F_i-Al_Si in alpha-quartz silica (charge +1, spin 1/2, about C1 symmetry) was studied in HSE06 (remark: a lower, rearranged state exists; HSE06, which gave the structure, may spread the hole too far), where its total net spin on aluminum atoms equals -0.01 electrons, its total net spin on fluorine atoms equals 0.00 electrons, its total net spin on oxygen atoms equals 1.03 electrons and its total net spin on silicon atoms equals -0.02 electrons.
Within ωB97M-V/SMD//B3LYP-D4, the aqueous cleavage of the Hf-O bond of Hf(OH)3-OY(OH)2(H2O) (a cluster model of doped or mixed HfO2) by HF2⁻ (3 further explicit waters, etchant at 1 mol/L, a path on which the metal first binds the new group) (remark: this method missed its lab check; no saddle was found, so a constrained structure stands in for it; includes the metal's uptake of water; the metal may hold too few waters; forms with a further bridge, which can be much lower, were left out) is found to have a TS3 electronic energy (Hf-O bond breaks, vs. free reactants) of -180.1 kJ/mol.
The reaction B-N + HF → B-F + H-N of one molecule with one B-N bond in a-BN (sp²) (at one 1.51 Å bond picked for a low product, with the attacked B bonded to 3 N, and the leaving N to 3 B at angles of 105° and 135° to the bond) was studied in PBE0-D3(BJ) on r2SCAN+rVV10 geometries (remark: the glass is a bond-switching model; the molecule splits at another bond first), where its calculated band gap E_g of the simulation cell (Γ point, product) equals 4.37 eV.
Within r2SCAN+SOC + Boltzmann transport with a constant mean free path, C40 niobium disilicide (P6_222, no. 180) (r2SCAN structure) (remark: not checked against measurements) is found to have an orbital magnetoresistance with the field perpendicular to the current (three-axis average, field × mean free path = 100 T nm) of 0.61 %, an orbital magnetoresistance with the field perpendicular to the current (three-axis average, field × mean free path = 1000 T nm) of 26 %, a longitudinal Lorentz-force magnetoresistance Δρ/ρ_0 (three-axis mean, B × mean free path = 100 T nm) of 0.46 % and a longitudinal Lorentz-force magnetoresistance Δρ/ρ_0 (three-axis mean, B × mean free path = 1000 T nm) of 19 %.
gaseous PbI2 (name: lead diiodide) was studied in binary-encounter-Bethe (BEB) theory on Hartree-Fock orbitals with an ωB97M-V threshold (remark: not checked against measurements; too low, as an outer core shell is left out), where its total electron-impact ionization cross section Q_ion(70 eV) equals 14.8 Å², its total electron-impact ionization cross section Q_ion(100 eV) equals 13.3 Å², its total electron-impact ionization cross section Q_ion(200 eV) equals 9.42 Å², its total electron-impact ionization cross section Q_ion(500 eV) equals 5.06 Å² and its total electron-impact ionization cross section Q_ion(1000 eV) equals 2.96 Å².
C_i-As_Si in 4H-silicon carbide (4H polytype, charge 0, spin 1/2, on the hexagonal site of Si, about Cs symmetry) was studied in DD-PBE0 on HSE06 geometries, where its total net spin on arsenic atoms equals 0.02 electrons, its total net spin on carbon atoms equals 0.82 electrons and its total net spin on silicon atoms equals 0.17 electrons.
Within PBEsol on r2SCAN+rVV10 geometries, a vacancy of O at the 180° domain wall on (010) in polar orthorhombic (Pca21) HfO2 (with the tetragonal pattern reversed and the polar layers in register, which is locally Pbca, charge +2, defect at (0.25, 0.75, 0.25) of the non-polar parent's cell, 3-fold O site, one defect per 53 Å² of wall, wall moving with oxygen staying in its cation tetrahedron) (remark: not checked against measurements) is found to have a total barrier to moving the same area of domain wall with no defect present of 1.937 eV.
Within r2SCAN+rVV10, a C atom (in C4H12N2Sn; bonded to 3 H and N; one of 4 alike) of reacted Sn(NMe2)4 (split into C4H12N2Sn (on W) and 2 × C2H6N (on W)) on bare W(110) surface (coverage 0.88 per nm²) (remark: other products may be lower) is found to have a d_min(C–H) of 1.09 Å, a length of the longest carbon–hydrogen bond of 1.10 Å, a d(C–N) of 1.44 Å and a z coordinate relative to the highest non-hydrogen atom of the slab without adsorbate of 5.4 Å.
Mg_Sn in cassiterite (tin dioxide) (charge +1, spin 3/2, about Cs symmetry, nucleus: Sn with 6 O at 2.02 to 2.08 Å, 3.61 Å from the atom with the most spin, mean of 2 alike) was studied in PBEsol on HSE06 geometries (remark: a lower, rearranged state exists; the ground state is unsure; not a gapped ground state in this method; the isotropic part lacks core polarization), where its a_iso(¹¹⁹Sn) equals 19.6 MHz and its ¹¹⁹Sn dipolar hyperfine coupling T (A∥ = a_iso + 2T) equals -0.29 MHz.
Within r2SCAN+rVV10, Nb_Mo in freestanding 1L MoS2 (2H phase, biaxial strain ε = +2%) (remark: a lower bound, as the guest's own compounds aren't counted; not checked against measurements) is found to have an E_form of the neutral defect, Mo-rich, Nb reference: bcc bulk of -0.73 eV and an E_form of the neutral defect, S-rich, Nb reference: bcc bulk of -3.46 eV.
an O vacancy with added N near the interface of amorphous HfO2 on amorphous InGa3Zn2O8 (5.8 Å into the amorphous HfO2 from interface 1) was studied in HSE06 (remark: one site in one model; this method missed its lab check), where its isotropic N-14 hyperfine coupling constant of the atom with the largest spin density, charge state +2 equals 23.0 MHz.
a single Mo adatom on one layer of pseudomorphic Ir on Ru(0001) was studied in PBEsol (remark: the same calculation in r2SCAN+rVV10 missed its lab check on metal adatoms; the added element's arrangement is assumed), where its adatom binding energy relative to the free atom (negative = bound) equals -5.817 eV.
Within r2SCAN, Cu at an Ni site in a-Ni50Zr50 (mean over sites) (remark: not checked against measurements; a learned potential made the glass; only 2 sites gave a value) is found to have a substitutional defect formation energy (bulk Cu and bulk Ni reservoirs) of 0.67 eV.
the gas-phase dissociative electron attachment e⁻ + SiH3(OiPr) → SiH2(OiPr)⁻ + H was studied in CCSD(T)//ωB97X-D3(BJ) (remark: not checked against measurements), where its thermochemical threshold at 0 K equals 2.61 eV.
Within r2SCAN, polar orthorhombic (Pca21) HfO2 with Dy on 6.25% of the cation sites and compensating vacancies on 1.56% of the O sites (stress-free, one quasi-random Hf30Dy2O63 cell, single domain, axis 1 the long one and 3 along the polarization as counted from fluorite) (remark: not checked against measurements) is found to have a C11 of 365 GPa, a C22 of 394 GPa, a C33 of 393 GPa, a C23 of 129 GPa, a C13 of 109 GPa and a C12 of 142 GPa.
An O atom (bonded to 1 Ga and 2 Zn; 3.72 Å from the defect) at interstitial H (charge +1; as a hydroxyl; nearest metals In at 2.6 Å, In at 2.6 Å, Zn at 2.8 Å, Ga at 3.0 Å and Ga at 3.0 Å) in low-density a-InGaZnO4 model with ρ = 5.53 g·cm⁻³ was studied in LAK on r2SCAN geometries (remark: such values missed their lab check; a learned potential made the glass), where its ¹⁷O NMR quadrupolar coupling parameter C_Q equals 5.15 MHz.
Within r2SCAN, a Si dangling bond (backed by three Si, a centre of the Pb family) near the interface of SiO2/Si(110) interface (0.7 Å into the Si from interface 2, total charge 0, reaction: Si• + HF → Si-F + H) (remark: one path at one site in one model; the released atom ends up bonded, not free; an end point may not be fully relaxed; more than one step, with one saddle converged; not checked against measurements) is found to have a reverse barrier of 1.04 eV.
Within LC-ωPBE-D3(BJ)/SMD//B3LYP-D4, the conversion of H2O + Zr(OH)3(OHf(OH)3) to Hf(OH)4 + Zr(OH)4 in water (undissociated molecules at 1 mol/L in pure water, no explicit solvent) (remark: checked against only a few measurements) is found to have a Gibbs free energy change for the reaction at 25 °C of 3.0 kJ/mol.
Within scalar-relativistic MP2, the isolated neutral Co–Mo diatomic system (lowest electronic state found, spin-unrestricted) (remark: unlike r2SCAN's) is found to have a number of spin-up minus spin-down electrons with the atoms 0.6 Å apart of 3, a number of spin-up minus spin-down electrons with the atoms 1.4 Å apart of 1, a number of spin-up minus spin-down electrons with the atoms 1.5 Å apart of 1 and a number of spin-up minus spin-down electrons with the atoms 1.6 Å apart of 1.
Slip by 1/6[11-2] on (111) in ZnS (F-43m) (in the glide set, with 10×10²⁰ free electrons per cm³) was studied in r2SCAN, where its magnitude of the slip vector equals 2.201 Å.
Within PBEsol, Rh(111) with In in a quarter of its top layer (remark: the added element's arrangement is assumed) is found to have a d-band center of surface-layer Rh relative to the Fermi level of -1.74 eV.
Within r2SCAN on HSE06 geometries, O_i in B1 magnesium oxide (charge -1, spin 1/2, about D3d symmetry, nucleus: O with 6 Mg at 2.00 to 2.25 Å, 2.47 Å from the atom with the most spin, mean of 6 alike) (remark: this charge is never the stable one) is found to have a ¹⁷O NQCC of 1.77 MHz and a ∫(ρ↑ − ρ↓) dV over the atom's Voronoi cell of 0.014 electrons.
The reaction Si(nPr)(OMe)3 → Si(nPr)(OMe)2* + OMe* (Si(nPr)(OMe)3 = trimethoxy(propyl)silane) on pristine (100) surface of TiN (1.16 nm² cell) was studied in rev-vdW-DF2//r2SCAN+rVV10 (remark: r2SCAN+rVV10 missed its lab check on barriers; crowded by its periodic images), where its surface reaction barrier starting from the adsorbed state equals 0.89 eV and its TS energy relative to separated reactants equals -1.04 eV.
loss of one H atom from adsorbed CH3CH to the surface, forming CH2CH* and H*, on Al-terminated RuAl(100) was studied in harmonic transition-state theory on RPBE//rev-vdW-DF2, where its log10 of the forward rate coefficient in s⁻¹ at 200 °C equals 3.8, its log10 of the forward rate coefficient in s⁻¹ at 300 °C equals 5.4, its log10 of the forward rate coefficient in s⁻¹ at 400 °C equals 6.5 and its log10 of the site-normalized backward rate constant in s⁻¹ at unit coverages, 300 °C equals 4.6.
gas-phase negative ion formation via e⁻ + CF3COOH → CF3CO2⁻ + H (parent molecule: trifluoroacetic acid) was studied in B2GP-PLYP-D3(BJ)//ωB97X-D3(BJ) (remark: not checked against measurements), where its thermochemical threshold at 0 K equals 0.31 eV.
Within transition-state theory on rev-vdW-DF2//r2SCAN+rVV10, the reaction Hf(NMe2)4 → C8H23HfN4* + H* (by C-H scission; Hf(NMe2)4 = tetrakis(dimethylamido)hafnium) on bare TiSi2 (C54) (001) (1.57 nm² cell, gas at 10 Pa) (remark: this method missed its lab check on sticking probabilities; assumes that the H is carried off; the slab has a lower form; with estimated vibrations) is found to have a log10 of the net rate per site in s⁻¹ at 150 °C, ignoring competing reactions of 2.0, a log10 of the net rate per site in s⁻¹ at 250 °C, ignoring competing reactions of 3.8, a log10 of the net rate per site in s⁻¹ at 350 °C, ignoring competing reactions of 4.0 and a log10 of the net rate per site in s⁻¹ at 450 °C, ignoring competing reactions of 4.0.
Within HSE06, Cl_Si in silicon-I (charge +2, spin 1/2, about C2v symmetry, nucleus: Si with 4 Si at 2.35 to 2.36 Å, 3.89 Å from the atom with the most spin, mean of 2 alike) (remark: the isotropic part lacks core polarization) is found to have a smallest-magnitude principal value of the ²⁹Si hyperfine tensor of -7.83 MHz, a ²⁹Si hyperfine parameter A_2 (principal values ordered by magnitude) of -9.03 MHz and a ²⁹Si A-tensor eigenvalue of greatest magnitude of -10.9 MHz.
one Re atom on substrate-free graphene with a V_6 hole (one C6 ring removed) and one H attached to each of its 6 rim atoms was studied in RPBE on r2SCAN+rVV10 geometries (remark: the same calculation in r2SCAN+rVV10 missed its lab check; a second code binds it more weakly; a lower state that displaces an atom of the sheet isn't counted), where its binding energy at the most stable site, relative to the free atom (positive = bound) equals 0.05 eV.
Within r2SCAN, an unsupported 1.78-nm-thick nanosheet with (111) faces, made of iridium (Fm-3m, no. 225) (8 atomic layers, with 7.8 N atoms/nm² adsorbed in an ordered layer on the top face) (remark: the adsorbed layer is unstable against desorbing as molecules) is found to have a vertical distance of nitrogen above the slab's uppermost atom of 1.12 Å and a shortest N–Ir adsorbate–substrate distance of 1.92 Å.
the gas-phase dissociative electron attachment e⁻ + SiH3(hfac) → SiH3⁻ + hfac (hfac: hexafluoroacetylacetonato) was studied in B2GP-PLYP-D3(BJ)//ωB97X-D3(BJ) (remark: not checked against measurements), where its thermochemical threshold at 0 K equals 3.04 eV.
Within PBEsol on rescaled r2SCAN geometries, F_i in copper (Fm-3m, no. 225) (under 1 bar each of HF and H2, if no compound forms) (remark: not checked against measurements) is found to have a base-10 logarithm of the solid solubility of fluorine at 100 °C in atoms per matrix atom of -50.1, a base-10 logarithm of the solid solubility of fluorine at 400 °C in atoms per matrix atom of -29.7 and a base-10 logarithm of the solid solubility of fluorine at 800 °C in atoms per matrix atom of -20.1.
Within r2SCAN, Nb on Zr's site in monoclinic ZrO2 (P21/c) (in its lowest form at each charge) (remark: the supercell may bias an open shell's anisotropy; not checked against measurements) is found to have a lowest eigenvalue of the elastic dipole tensor in charge state -1, with the Fermi level at the VBM (positive for lattice expansion) of -1.5 eV, an elastic dipole tensor, middle principal component, q = -1, E_F at VBM, positive if the defect expands the lattice of -0.5 eV and a maximum principal elastic dipole, charge -1, E_F − E_VBM = 0 (positive for expansion) of 4.8 eV.